| Compound | System | Method | Remark | Result |
|---|---|---|---|---|
| a-Si0.57La0.23Ta0.2O1.985 | - | HSE06 | a learned potential made the glass | computed E_gap (incl. tail states) 5.318 eV |
| Cu0.51La0.49 amorphous alloy | - | r2SCAN | a learned potential made the glass; this method failed its lab check | thermal conductivity k at 300 K 5.51 W/m-K; electronic thermal conductivity κ_e at T = 300 K 5.22 W/m-K; phononic thermal conductivity k_ph at 300 K 0.29 W/m-K |
| a-HfZrAlOxNy (Hf:Zr:Al = 47:30:23, O:N = 69:31) | - | r2SCAN | a learned potential made the glass | static relative permittivity ε_r 21.490 |
| a-In0.42Zn0.33Sn0.25O1.46 | - | r2SCAN+rVV10 | a learned potential made the glass; this method failed its lab check; its conductivities tend to be low | Allen-Feldman thermal conductivity at 300 K 0.803 W/m-K; heat diffusivity at 300 K 0.313 mm²/s |
| a-In0.6Ga0.32Zn0.08O1.46 | - | r2SCAN | a learned potential made the glass | static relative permittivity ε_r 13.749 |
| a-O0.625Al0.25Hf0.125 | Ce incorporated on the Al site, Δμ_Ce = Δμ_Al = 0 (each vs its fcc crystal), E_F − E_VBM = 0, site average | r2SCAN | the same calculation in HSE06 failed its lab check; a learned potential made the glass | ΔH_f of the defect, charge state +1 -2.03 eV |
| a-Hf0.53Sr0.3Sc0.17O1.615 | - | r2SCAN | a learned potential made the glass | static relative permittivity ε_r 16.891 |
| a-Nb0.62Bi0.38O2.12 | - | r2SCAN+rVV10 | a learned potential made the glass; this method failed its lab check; its conductivities tend to be low | Allen–Feldman κ at 100 K 0.340 W/m-K; Allen–Feldman κ at 150 K 0.463 W/m-K; Allen–Feldman κ at 200 K 0.552 W/m-K; Allen–Feldman κ at 250 K 0.616 W/m-K; Allen–Feldman κ at 400 K 0.721 W/m-K; Allen–Feldman κ at 500 K 0.754 W/m-K |
| a-Nb0.51Ta0.17Ti0.12Te0.2O2.34 | - | r2SCAN+rVV10 | a learned potential made the glass | harmonic heat capacity at 100 K 0.178 kJ/(kg K); harmonic heat capacity at 150 K 0.266 kJ/(kg K); harmonic heat capacity at 200 K 0.333 kJ/(kg K); harmonic heat capacity at 250 K 0.384 kJ/(kg K); harmonic heat capacity at 300 K 0.422 kJ/(kg K); harmonic heat capacity at 400 K 0.471 kJ/(kg K) |
| a-Ge0.54Si0.26Ti0.2O2 | - | r2SCAN+rVV10 | a learned potential made the glass | optical dielectric constant 2.82; total static dielectric constant 6.39 |
| amorphous Hf86La14 oxide | - | r2SCAN+rVV10 | a learned potential made the glass | ⟨Z*⟩ of Hf 4.92 e; ⟨Z*⟩ of La 4.31 e; ⟨Z*⟩ of O -2.50 e |
| a-Si–C–N–H (31 at.% Si, 35 at.% C, 16 at.% N and 18 at.% H, 2.638 g/cc) | - | r2SCAN+rVV10 | a learned potential made the glass | pressure P 2.6 GPa |
| a-SiScSrOxNy (Si:Sc:Sr = 64:27:9, O:N = 68:32) | - | HSE06 | a learned potential made the glass | computed E_gap (incl. tail states) 4.414 eV |
| a-O0.6667Zr0.3333 | Ti incorporated on the Zr site, site-averaged | r2SCAN | the same calculation in HSE06 failed its lab check; a learned potential made the glass | (+1/0) CTL above the VBM 0.17 eV; (0/-1) CTL above the VBM 3.12 eV; (-1/-2) CTL above the VBM 3.90 eV |
| a-Ge0.63Nb0.29Ti0.08O2.145 | - | r2SCAN+rVV10 | a learned potential made the glass; the cells have voids | κ_min (Cahill-Pohl, 300 K) 0.73 W/m-K; high-temperature k_min from the Cahill model 0.78 W/m-K; longitudinal sound velocity 4.07 km s⁻¹; transverse acoustic velocity 2.32 km s⁻¹ |
| amorphous Sn64In36 oxide | - | r2SCAN+rVV10 | a learned potential made the glass | mass per unit volume 6.60 g/cm3 |
| a-Te0.8In0.2 | - | r2SCAN+rVV10 | a learned potential made the glass | mass per unit volume 5.73 g/cm3 |
| Zr0.8Ti0.2 amorphous alloy | - | r2SCAN | a learned potential made the glass; not converged | Seebeck coefficient at 300 K 2.3 μV/K |
| a-SiTaYOxNy (Si:Ta:Y = 67:24:9, O:N = 82:18) | - | r2SCAN | a learned potential made the glass | E_form -2.587 eV atom⁻¹ |
| a-Ge0.24Sb0.4Se0.36 | - | r2SCAN+rVV10 | a learned potential made the glass | density (d) 5.311 g/cm3; Young's modulus 27.823 GPa; average CN 2.937; mean bond length 2.640 Å; E_form -0.041 eV atom⁻¹ |
| a-SiZrLaOxNy (Si:Zr:La = 66:19:15, O:N = 41:59) | - | r2SCAN+rVV10 | a learned potential made the glass | mass per unit volume 4.08 g/cm3 |
| a-Se0.75Si0.25 | - | r2SCAN+rVV10 | a learned potential made the glass | harmonic heat capacity at 500 K 0.362 kJ/(kg K); harmonic heat capacity at 600 K 0.366 kJ/(kg K) |
| amorphous Mg52Al35Si13 oxide | - | r2SCAN | a learned potential made the glass | E_form -2.955 eV atom⁻¹ |
| amorphous Ge23As18Sb18Se41 | - | r2SCAN+rVV10 | a learned potential made the glass | harmonic heat capacity at 500 K 0.290 kJ/(kg K); harmonic heat capacity at 600 K 0.292 kJ/(kg K) |